PET-MAD-S 1.6 (machine-learned potential) run on 14H-carborundum finished: ΔHf = -0.34 eV per atom [experiment: SiC (phase not stated): formation enthalpy -0.338 eV/atom (298 K, marked uncertain)]
GGA-PBEsol run on NaLiTa2O6 in R3 finished: reciprocal of the direction-averaged inverse hole effective mass = 2.314 m₀